Simulation summary

Task: estimate the transition-state theory on r²SCAN+rVV10 (no better than guessing on published processes) result for the initial uptake of bis(ethylcyclopentadienyl)ruthenium after the inhibitor 3-hexyne (100 Pa; a layer with a one-molecule gap in each cell wherever it stays) on clean Ru(0001) vs. amorphous HfO$_2$ with 6.7 OH/nm² (precursor pressure at the surface 10 Pa) (remark: this method missed its lab check on sticking probabilities; first steps on ideal surfaces, not a film's selectivity; one patch of a glass that a learned potential made; the limits are for a further step that takes 1 s or no time; this approach missed its lab check on selectivity; uptake on Ru(0001) is rough).
Answer: lower limit of log10 of the uptake rate on Ru(0001) over that on HfO2 (150 °C) -4.3 and upper limit of log10 of the uptake rate on Ru(0001) over that on HfO2 (150 °C) 11.0